DFT results

compound  system  method  remark  result
the gas-phase reaction La(NEt2)3 + NH3 → La(NH2)(NEt2)2 + HNEt2  -  transition-state theory on ωB97M-V//PBE0-D3(BJ)  not checked against measurements; the saddle lies below the separated products; the reactants first form a complex; the barrier from the reactants' complex may be much higher  common logarithm of the pseudo-unimolecular rate constant in s⁻¹ at 200 °C with the co-reactant at 100 Pa 6.3; common logarithm of the pseudo-unimolecular rate constant in s⁻¹ at 300 °C with the co-reactant at 100 Pa 5.6; common logarithm of the pseudo-unimolecular rate constant in s⁻¹ at 400 °C with the co-reactant at 100 Pa 5.1
the gas-phase reaction Ru(EtCp)2 + NH3 → Ru(EtCp)(NH2) + EtCpH  -  transition-state theory on ωB97M-V//PBE0-D3(BJ)  not checked against measurements; the saddle lies below the separated products; the barrier from the reactants' complex may be much higher  common logarithm of the pseudo-unimolecular rate constant in s⁻¹ at 200 °C with the co-reactant at 100 Pa -24.1; common logarithm of the pseudo-unimolecular rate constant in s⁻¹ at 300 °C with the co-reactant at 100 Pa -19.4; common logarithm of the pseudo-unimolecular rate constant in s⁻¹ at 400 °C with the co-reactant at 100 Pa -16.1
the gas-phase reaction Ir(C5Me5)(C2H4)2 + NH3 → Ir(NH2)(C2H4)2 + C5Me5H  -  transition-state theory on ωB97M(2)//ωB97M-V  not checked against measurements; the saddle lies below the separated products; the barrier from the reactants' complex may be much higher  common logarithm of the pseudo-unimolecular rate constant in s⁻¹ at 200 °C with the co-reactant at 100 Pa -22.2; common logarithm of the pseudo-unimolecular rate constant in s⁻¹ at 300 °C with the co-reactant at 100 Pa -18.1; common logarithm of the pseudo-unimolecular rate constant in s⁻¹ at 400 °C with the co-reactant at 100 Pa -15.2
gas-phase reaction TiBr4 + NH3 → TiBr3(NH2) + HBr  -  transition-state theory on r²SCAN-D4//PBE0-D3(BJ)  not checked against measurements; the saddle lies below the separated products; the barrier from the reactants' complex may be much higher  common logarithm of the pseudo-unimolecular rate constant in s⁻¹ at 200 °C with the co-reactant at 100 Pa -4.1; common logarithm of the pseudo-unimolecular rate constant in s⁻¹ at 300 °C with the co-reactant at 100 Pa -2.8; common logarithm of the pseudo-unimolecular rate constant in s⁻¹ at 400 °C with the co-reactant at 100 Pa -1.9
gas-phase reaction WCl4 + NH3 → WCl3(NH2) + HCl  -  transition-state theory on ωB97M-V//PBE0-D3(BJ)  not checked against measurements; the barrier from the reactants' complex may be much higher  common logarithm of the pseudo-unimolecular rate constant in s⁻¹ at 200 °C with the co-reactant at 100 Pa -1.7; common logarithm of the pseudo-unimolecular rate constant in s⁻¹ at 300 °C with the co-reactant at 100 Pa -0.8; common logarithm of the pseudo-unimolecular rate constant in s⁻¹ at 400 °C with the co-reactant at 100 Pa -0.1
gas-phase reaction Si2Cl6 + H2O → SiCl3(OH) + SiHCl3  -  transition-state theory on ωB97M(2)//PBE0-D3(BJ)  not checked against measurements; the barrier from the reactants' complex may be much higher  common logarithm of the pseudo-unimolecular rate constant in s⁻¹ at 200 °C with the co-reactant at 100 Pa -14.2; common logarithm of the pseudo-unimolecular rate constant in s⁻¹ at 300 °C with the co-reactant at 100 Pa -11.2; common logarithm of the pseudo-unimolecular rate constant in s⁻¹ at 400 °C with the co-reactant at 100 Pa -9.0
the gas-phase reaction La(iPr-amd)3 + H2O → La(OH)(iPr-amd)2 + HiPr-amd  iPr-amd: N,N'-diisopropylacetamidinato  transition-state theory on r²SCAN-D4//PBE0-D3(BJ)  not checked against measurements; the saddle lies below the separated products; the reactants first form a complex; the barrier from the reactants' complex may be much higher; at the collision or kT/h limit  common logarithm of the pseudo-unimolecular rate constant in s⁻¹ at 300 °C with the co-reactant at 100 Pa 6.9
gas-phase reaction Ge(hmds)2 + H2O → Ge(hmds)(OH) + SiMe3(NHSiMe3)  hmds: bis(trimethylsilyl)amido  transition-state theory on ωB97M-V//PBE0-D3(BJ)  not checked against measurements; the barrier from the reactants' complex may be much higher  common logarithm of the pseudo-unimolecular rate constant in s⁻¹ at 200 °C with the co-reactant at 100 Pa -0.1; common logarithm of the pseudo-unimolecular rate constant in s⁻¹ at 300 °C with the co-reactant at 100 Pa 0.2; common logarithm of the pseudo-unimolecular rate constant in s⁻¹ at 400 °C with the co-reactant at 100 Pa 0.5
gas-phase reaction GeI4 + H2O → GeI3(OH) + HI  -  transition-state theory on CCSD(T)//PBE0-D3(BJ)  not checked against measurements; the barrier from the reactants' complex may be much higher  common logarithm of the pseudo-unimolecular rate constant in s⁻¹ at 200 °C with the co-reactant at 100 Pa -9.2; common logarithm of the pseudo-unimolecular rate constant in s⁻¹ at 300 °C with the co-reactant at 100 Pa -7.1; common logarithm of the pseudo-unimolecular rate constant in s⁻¹ at 400 °C with the co-reactant at 100 Pa -5.5
gas-phase reaction SiMe3Cl + HF → SiMe3F + HCl  -  transition-state theory on PBE0-D3(BJ)  not checked against measurements; the barrier from the reactants' complex may be much higher  common logarithm of the pseudo-unimolecular rate constant in s⁻¹ at 200 °C with the co-reactant at 100 Pa -8.8; common logarithm of the pseudo-unimolecular rate constant in s⁻¹ at 300 °C with the co-reactant at 100 Pa -6.7; common logarithm of the pseudo-unimolecular rate constant in s⁻¹ at 400 °C with the co-reactant at 100 Pa -5.3
gas-phase reaction ZrCp2Me2 + H2O → ZrCpMe2(OH) + CpH  -  transition-state theory on r²SCAN-D4//PBE0-D3(BJ)  not checked against measurements; the barrier from the reactants' complex may be much higher  common logarithm of the pseudo-unimolecular rate constant in s⁻¹ at 200 °C with the co-reactant at 100 Pa -5.9; common logarithm of the pseudo-unimolecular rate constant in s⁻¹ at 300 °C with the co-reactant at 100 Pa -4.4; common logarithm of the pseudo-unimolecular rate constant in s⁻¹ at 400 °C with the co-reactant at 100 Pa -3.3
gas-phase reaction Mn(iPr-amd)2 + NH3 → Mn(NH2)(iPr-amd) + HiPr-amd  iPr-amd: N,N'-diisopropylacetamidinato  transition-state theory on r²SCAN-D4//PBE0-D3(BJ)  not checked against measurements; the saddle lies below the separated products; the reactants first form a complex; the barrier from the reactants' complex may be much higher  common logarithm of the pseudo-unimolecular rate constant in s⁻¹ at 200 °C with the co-reactant at 100 Pa -0.2; common logarithm of the pseudo-unimolecular rate constant in s⁻¹ at 300 °C with the co-reactant at 100 Pa 1.6; common logarithm of the pseudo-unimolecular rate constant in s⁻¹ at 400 °C with the co-reactant at 100 Pa 2.9
gas-phase reaction TiI4 + NH3 → TiI3(NH2) + HI  -  transition-state theory on ωB97M(2)//PBE0-D3(BJ)  not checked against measurements; the barrier from the reactants' complex may be much higher  common logarithm of the pseudo-unimolecular rate constant in s⁻¹ at 200 °C with the co-reactant at 100 Pa -5.9; common logarithm of the pseudo-unimolecular rate constant in s⁻¹ at 300 °C with the co-reactant at 100 Pa -4.2; common logarithm of the pseudo-unimolecular rate constant in s⁻¹ at 400 °C with the co-reactant at 100 Pa -3.0
gas-phase reaction B(OEt)3 + H2O → B(OH)(OEt)2 + EtOH  -  transition-state theory on ωB97M(2)//PBE0-D3(BJ)  not checked against measurements; the barrier from the reactants' complex may be much higher  common logarithm of the pseudo-unimolecular rate constant in s⁻¹ at 200 °C with the co-reactant at 100 Pa -8.5; common logarithm of the pseudo-unimolecular rate constant in s⁻¹ at 300 °C with the co-reactant at 100 Pa -6.6; common logarithm of the pseudo-unimolecular rate constant in s⁻¹ at 400 °C with the co-reactant at 100 Pa -5.3
gas-phase reaction Zr(OiPr)4 + H2O → Zr(OH)(OiPr)3 + iPrOH  -  transition-state theory on ωB97M(2)//PBE0-D3(BJ)  not checked against measurements; the saddle lies below the separated products; a structure keeps a stray imaginary mode; the reactants first form a complex; the barrier from the reactants' complex may be much higher  common logarithm of the pseudo-unimolecular rate constant in s⁻¹ at 200 °C with the co-reactant at 100 Pa 1.0; common logarithm of the pseudo-unimolecular rate constant in s⁻¹ at 300 °C with the co-reactant at 100 Pa 0.9; common logarithm of the pseudo-unimolecular rate constant in s⁻¹ at 400 °C with the co-reactant at 100 Pa 0.8
gas-phase reaction Si2H6 + H2O → SiH3(OH) + SiH4  -  transition-state theory on r²SCAN-D4//PBE0-D3(BJ)  not checked against measurements; the barrier from the reactants' complex may be much higher  common logarithm of the pseudo-unimolecular rate constant in s⁻¹ at 200 °C with the co-reactant at 100 Pa -13.2; common logarithm of the pseudo-unimolecular rate constant in s⁻¹ at 300 °C with the co-reactant at 100 Pa -10.2; common logarithm of the pseudo-unimolecular rate constant in s⁻¹ at 400 °C with the co-reactant at 100 Pa -8.2
gas-phase reaction AlHMe2 + NH3 → AlHMe(NH2) + CH4  -  transition-state theory on CCSD(T)//PBE0-D3(BJ)  not checked against measurements; the barrier from the reactants' complex may be much higher  common logarithm of the pseudo-unimolecular rate constant in s⁻¹ at 200 °C with the co-reactant at 100 Pa 0.0; common logarithm of the pseudo-unimolecular rate constant in s⁻¹ at 300 °C with the co-reactant at 100 Pa 0.5; common logarithm of the pseudo-unimolecular rate constant in s⁻¹ at 400 °C with the co-reactant at 100 Pa 0.8
the gas-phase reaction V(OtBu)4 + H2O → V(OH)(OtBu)3 + tBuOH  -  transition-state theory on PBE0-D3(BJ)  not checked against measurements; the barrier from the reactants' complex may be much higher  common logarithm of the pseudo-unimolecular rate constant in s⁻¹ at 200 °C with the co-reactant at 100 Pa -3.3; common logarithm of the pseudo-unimolecular rate constant in s⁻¹ at 300 °C with the co-reactant at 100 Pa -2.3; common logarithm of the pseudo-unimolecular rate constant in s⁻¹ at 400 °C with the co-reactant at 100 Pa -1.7
the gas-phase reaction RuF6 + NH3 → RuF5(NH2) + HF  -  transition-state theory on r²SCAN-D4//PBE0-D3(BJ)  not checked against measurements; the functionals disagree widely; the reactants first form a complex; the barrier from the reactants' complex may be much higher  common logarithm of the pseudo-unimolecular rate constant in s⁻¹ at 200 °C with the co-reactant at 100 Pa 1.1; common logarithm of the pseudo-unimolecular rate constant in s⁻¹ at 300 °C with the co-reactant at 100 Pa 1.6; common logarithm of the pseudo-unimolecular rate constant in s⁻¹ at 400 °C with the co-reactant at 100 Pa 2.0
gas-phase reaction Zn(OtBu)2 + H2S → Zn(OtBu)(SH) + tBuOH  -  transition-state theory on ωB97M(2)//PBE0-D3(BJ)  not checked against measurements; the reactants first form a complex; the barrier from the reactants' complex may be much higher  common logarithm of the pseudo-unimolecular rate constant in s⁻¹ at 200 °C with the co-reactant at 100 Pa 3.1; common logarithm of the pseudo-unimolecular rate constant in s⁻¹ at 300 °C with the co-reactant at 100 Pa 2.9; common logarithm of the pseudo-unimolecular rate constant in s⁻¹ at 400 °C with the co-reactant at 100 Pa 2.8
gas-phase reaction AlMe2(OiPr) + NH3 → AlMe2(NH2) + iPrOH  -  transition-state theory on ωB97M-V//PBE0-D3(BJ)  not checked against measurements; the saddle lies below the separated products; the reactants first form a complex; the barrier from the reactants' complex may be much higher  common logarithm of the pseudo-unimolecular rate constant in s⁻¹ at 200 °C with the co-reactant at 100 Pa 3.1; common logarithm of the pseudo-unimolecular rate constant in s⁻¹ at 300 °C with the co-reactant at 100 Pa 3.8; common logarithm of the pseudo-unimolecular rate constant in s⁻¹ at 400 °C with the co-reactant at 100 Pa 3.6
gas-phase reaction MoF6 + H2O → MoF5(OH) + HF  -  transition-state theory on ωB97M-V//PBE0-D3(BJ)  not checked against measurements; the barrier from the reactants' complex may be much higher  common logarithm of the pseudo-unimolecular rate constant in s⁻¹ at 200 °C with the co-reactant at 100 Pa -4.4; common logarithm of the pseudo-unimolecular rate constant in s⁻¹ at 300 °C with the co-reactant at 100 Pa -3.1; common logarithm of the pseudo-unimolecular rate constant in s⁻¹ at 400 °C with the co-reactant at 100 Pa -2.2
gas-phase reaction Ir(allyl)(cod) + NH3 → Ir(NH2)(cod) + propene  cod: 1,5-cyclooctadiene  transition-state theory on CCSD(T)//PBE0-D3(BJ)  not checked against measurements; the saddle lies below the separated products; a species has a lower, rearranged form; the barrier from the reactants' complex may be much higher  common logarithm of the pseudo-unimolecular rate constant in s⁻¹ at 200 °C with the co-reactant at 100 Pa -5.0; common logarithm of the pseudo-unimolecular rate constant in s⁻¹ at 300 °C with the co-reactant at 100 Pa -3.7; common logarithm of the pseudo-unimolecular rate constant in s⁻¹ at 400 °C with the co-reactant at 100 Pa -2.9
gas-phase reaction TeMe2 + NH3 → TeMe(NH2) + CH4  -  transition-state theory on r²SCAN-D4//PBE0-D3(BJ)  not checked against measurements; the barrier from the reactants' complex may be much higher  common logarithm of the pseudo-unimolecular rate constant in s⁻¹ at 200 °C with the co-reactant at 100 Pa -25.3; common logarithm of the pseudo-unimolecular rate constant in s⁻¹ at 300 °C with the co-reactant at 100 Pa -20.4; common logarithm of the pseudo-unimolecular rate constant in s⁻¹ at 400 °C with the co-reactant at 100 Pa -16.9
gas-phase reaction PH2(tBu) + HF → PH2F + isobutane  -  transition-state theory on PBE0-D3(BJ)  not checked against measurements; the barrier from the reactants' complex may be much higher  common logarithm of the pseudo-unimolecular rate constant in s⁻¹ at 200 °C with the co-reactant at 100 Pa -24.8; common logarithm of the pseudo-unimolecular rate constant in s⁻¹ at 300 °C with the co-reactant at 100 Pa -20.0; common logarithm of the pseudo-unimolecular rate constant in s⁻¹ at 400 °C with the co-reactant at 100 Pa -16.5
gas-phase reaction AsBr3 + NH3 → AsBr2(NH2) + HBr  -  transition-state theory on r²SCAN-D4//PBE0-D3(BJ)  not checked against measurements; the saddle lies below the separated products; the barrier from the reactants' complex may be much higher  common logarithm of the pseudo-unimolecular rate constant in s⁻¹ at 200 °C with the co-reactant at 100 Pa -0.6; common logarithm of the pseudo-unimolecular rate constant in s⁻¹ at 300 °C with the co-reactant at 100 Pa 0.0; common logarithm of the pseudo-unimolecular rate constant in s⁻¹ at 400 °C with the co-reactant at 100 Pa 0.4
the gas-phase reaction ScBr3 + H2O → ScBr2(OH) + HBr  -  transition-state theory on PBE0-D3(BJ)  not checked against measurements; the saddle lies below the separated products; the reactants first form a complex; the barrier from the reactants' complex may be much higher  common logarithm of the pseudo-unimolecular rate constant in s⁻¹ at 200 °C with the co-reactant at 100 Pa 4.2; common logarithm of the pseudo-unimolecular rate constant in s⁻¹ at 300 °C with the co-reactant at 100 Pa 4.8; common logarithm of the pseudo-unimolecular rate constant in s⁻¹ at 400 °C with the co-reactant at 100 Pa 5.2
gas-phase reaction Mo(acac)3 + NH3 → Mo(NH2)(acac)2 + Hacac  acac: acetylacetonato  transition-state theory on ωB97M(2)//PBE0-D3(BJ)  not checked against measurements; the saddle lies below the separated products; the barrier from the reactants' complex may be much higher  common logarithm of the pseudo-unimolecular rate constant in s⁻¹ at 200 °C with the co-reactant at 100 Pa -12.2; common logarithm of the pseudo-unimolecular rate constant in s⁻¹ at 300 °C with the co-reactant at 100 Pa -9.6; common logarithm of the pseudo-unimolecular rate constant in s⁻¹ at 400 °C with the co-reactant at 100 Pa -7.7
gas-phase reaction Zr(OMe)4 + NH3 → Zr(NH2)(OMe)3 + MeOH  -  transition-state theory on ωB97M(2)//PBE0-D3(BJ)  not checked against measurements; the saddle lies below the separated products; the barrier from the reactants' complex may be much higher  common logarithm of the pseudo-unimolecular rate constant in s⁻¹ at 200 °C with the co-reactant at 100 Pa -1.9; common logarithm of the pseudo-unimolecular rate constant in s⁻¹ at 300 °C with the co-reactant at 100 Pa -0.9; common logarithm of the pseudo-unimolecular rate constant in s⁻¹ at 400 °C with the co-reactant at 100 Pa -0.2
the gas-phase reaction PH3 + NH3 → PH2(NH2) + H2  -  transition-state theory on ωB97M-V//PBE0-D3(BJ)  not checked against measurements; the barrier from the reactants' complex may be much higher  common logarithm of the pseudo-unimolecular rate constant in s⁻¹ at 200 °C with the co-reactant at 100 Pa -25.7; common logarithm of the pseudo-unimolecular rate constant in s⁻¹ at 300 °C with the co-reactant at 100 Pa -20.6; common logarithm of the pseudo-unimolecular rate constant in s⁻¹ at 400 °C with the co-reactant at 100 Pa -17.0
gas-phase reaction Al(OtBu)3 + H2S → Al(OtBu)2(SH) + tBuOH  -  transition-state theory on PBE0-D3(BJ)  not checked against measurements; the saddle lies below the separated products; the reactants first form a complex; the barrier from the reactants' complex may be much higher  common logarithm of the pseudo-unimolecular rate constant in s⁻¹ at 200 °C with the co-reactant at 100 Pa 6.3; common logarithm of the pseudo-unimolecular rate constant in s⁻¹ at 300 °C with the co-reactant at 100 Pa 5.6; common logarithm of the pseudo-unimolecular rate constant in s⁻¹ at 400 °C with the co-reactant at 100 Pa 5.1
gas-phase reaction ReF6 + NH3 → ReF5(NH2) + HF  -  transition-state theory on PBE0-D3(BJ)  not checked against measurements; spin-orbit coupling is treated only roughly; the barrier from the reactants' complex may be much higher  common logarithm of the pseudo-unimolecular rate constant in s⁻¹ at 200 °C with the co-reactant at 100 Pa -4.8; common logarithm of the pseudo-unimolecular rate constant in s⁻¹ at 300 °C with the co-reactant at 100 Pa -3.5; common logarithm of the pseudo-unimolecular rate constant in s⁻¹ at 400 °C with the co-reactant at 100 Pa -2.7